Calculated properties

## gas-phase reaction Ru(chd)(CO)2 + cyclo[NHSiH2NHSiH2] → RuH(cyclo[NSiH2NHSiH2])(chd)(CO)2, second reactant: a molecular model of a silazane ring of two Si; surface modeled: silicon nitride; chd: 1,3-cyclohexadiene
transition-state theory with Eckart tunneling on ωB97M-V//ωB97X-D3(BJ) results
remark: not checked against measurements; the pair has a much lower bound form, so the molecule may stay on the site instead; a structure keeps a stray imaginary mode
log10 of the rate constant in cm³ molecule⁻¹ s⁻¹ (100 °C, high-pressure limit): -24.1
log10 of the rate constant in cm³ molecule⁻¹ s⁻¹ (200 °C, high-pressure limit): -22.3
log10 of the rate constant in cm³ molecule⁻¹ s⁻¹ (300 °C, high-pressure limit): -21.1
log10 of the rate constant in cm³ molecule⁻¹ s⁻¹ (400 °C, high-pressure limit): -20.2

## gaseous AsCl2(OtBu)⁺, doublet, cation of: (tert-butoxy)dichloroarsine
ωB97X-D3(BJ) results
remark: the ion is at best metastable
highest Hirshfeld spin population on one Cl atom: 0.18
Hirshfeld spin population on the tert-butoxo ligand: 0.23

## beta-Si3N4, substitutional P impurity at the Si site next to a substitutional B impurity at the Si site, charge -1, spin 1/2, about C1 symmetry, nucleus: Si with 4 N at 1.72 to 1.74 Å, 3.15 Å from the atom with the most spin
r²SCAN on HSE06 geometries results
remark: this charge is never the stable one
net spin on the atom (in its Voronoi cell): 0.028 electrons

## Mo((CH3)3CN)2(N(CH3)2) adsorbed on Mo(110)
rev-vdW-DF2 results
net Bader charge on the adsorbate: -1.45 e
work function change on adsorption (one adsorbate per 1.75 nm²): -1.22 eV
highest harmonic wavenumber of the adsorbate: 3031 cm-1

## am-InGaZnO4, O atom (bonded to 1 In, 2 Ga and 1 Zn; 3.65 Å from the defect) at an O vacancy holding one H (charge -1; as H on metal; the missing O was bonded to 1 In, 1 Ga and 2 Zn; nearest metals Ga at 1.7 Å, Zn at 2.0 Å, Zn at 2.4 Å, In at 3.1 Å and Ga at 3.2 Å)
HSE06 on r²SCAN geometries results
remark: such values missed their lab check; a learned potential made the glass; it may ionize in a larger cell; metals trap two of the electrons, and in HSE06 such forms are almost never as stable as charge +1
quadrupole coupling C_Q of ¹⁷O: -2.76 MHz

## gaseous Ir(C5Me5)(CO)2, name: dicarbonyl(pentamethylcyclopentadienyl)iridium
B2GP-PLYP-D3(BJ)//ωB97X-D3(BJ) results
remark: not checked against measurements; the ion is at best metastable; a dipole-bound anion wouldn't show in this basis
adiabatic electron affinity: 0.13 eV

## Mo–Pd pair (neutral atoms, isolated), lowest electronic state found, spin-unrestricted
scalar-relativistic r²SCAN results
expectation value of S² (2.2 Å apart): 6.43

## amorphous TiO2 with 4.1 OH per nm², reaction [C4H9S]* + MoO2Cl2 → Cl* + [C4H9S]MoO2Cl at a full inhibitor layer of butanethiol (bound by BuSH + OH* → C4H9S* + H2O; 2.7 per nm²), less one molecule per cell,, 1.46 nm² cell, gas at 10 Pa
transition-state theory on rev-vdW-DF2//r²SCAN+rVV10 results
remark: not checked against measurements; no saddle was found; one patch of a glass that a learned potential made; the products lie above the transition state; with estimated vibrations
log10 of the reaction probability per collision (400 °C): 0.0

## 4H-SiC [P63mc], interstitial P, 4H polytype, charge +1, no free-carrier scattering, 1e20 defects/cm³, averaged over directions
PBEsol (partly with r²SCAN force constants) + T-matrix and Boltzmann transport results
remark: the same calculation in r2SCAN missed its lab check on dopants that give free carriers; the defect's scattering is probably a little low; from a small supercell, whose images affect the defect strongly
lattice thermal conductivity at 300 K (free paths limited by boundaries to 20 nm): 21.7 W/(m K)
lattice thermal conductivity at 300 K (free paths limited by boundaries to 100 nm): 41.3 W/(m K)
lattice thermal conductivity at 300 K (free paths limited by boundaries to 1000 nm): 68.3 W/(m K)

## interstitial molybdenum impurity in amorphous hydrogenated carbon (a-C:H, 36% H), charge 0, mean over cells
HSE06 on r²SCAN geometries results
remark: not checked against measurements; the glass is a bond-switching model; an electronic state is unsure; a lower path may be missing
barrier to migrate 10 Å from its lowest site: 4.52 eV

## amorphous In-Ga-Zn oxide (In:Ga:Zn = 2:1:1), O atom (bonded to 2 In and 1 Ga; 3.12 Å from the defect) at an O vacancy (charge 0; the missing O was bonded to 3 In and 1 Ga; nearest metals In at 1.8 Å, Ga at 1.9 Å, In at 2.6 Å, In at 3.4 Å and In at 3.6 Å)
LAK on r²SCAN geometries results
remark: such values missed their lab check; a learned potential made the glass
quadrupole coupling C_Q of ¹⁷O: 4.16 MHz

## an O vacancy with 2 N in place of 2 O beside it near the interface of amorphous Al2O3 on amorphous InGaZnO4, 6.4 Å into the amorphous InGaZnO4 from interface 1
r2SCAN results
remark: one site in one model; the glass itself may hold the carrier; includes a wider rearrangement of the stack; an unsure charge correction; the same calculation in HSE06 missed its lab check
transition level above valence band of amorphous InGaZnO4 (+4/+3): 0.76 eV
transition level above valence band of amorphous InGaZnO4 (+3/0): 0.87 eV

## ZrO2 in the polar orthorhombic Pca2_1 phase, (001) film at -3% biaxial strain, uniform polarization reversal with the polar and spacer layers swapping roles
LDA results
remark: the same calculation in r2SCAN+rVV10 missed its lab check; real films switch at far lower fields
intrinsic coercive field from the path's steepest slope (forward): 12.4 MV/cm
intrinsic coercive field from the path's steepest slope (backward): 12.5 MV/cm

## amorphous SiO2 surface bearing 4.1 OH groups per nm², reaction O-H* + Mo(NMe2)4 → O-Mo(NMe2)3* + HNMe2 (Mo(NMe2)4 = tetrakis(dimethylamido)molybdenum), 1.45 nm² cell
rev-vdW-DF2//r²SCAN+rVV10 results
remark: not checked against measurements; one patch of a glass that a learned potential made; the slab has a lower form
reaction energy (from the separated reactants to the separated products): -1.06 eV

## am-Ga2O3, Ga atom (bonded to 5 O; 3.47 Å from the defect) at an O vacancy (charge +2; the missing O was bonded to 3 Ga; nearest metals Ga at 1.7 Å, Ga at 2.0 Å, Ga at 2.0 Å, Ga at 3.0 Å and Ga at 3.5 Å)
LAK on r²SCAN geometries results
remark: such values missed their lab check; a learned potential made the glass; includes a lasting rearrangement of the glass
quadrupole coupling C_Q of ⁷¹Ga: -20.7 MHz

## gaseous RuH2F, name: fluorodihydridoruthenium
CCSD(T)//ωB97X-D3(BJ) results
remark: not checked against measurements
anion vertical detachment energy: 2.08 eV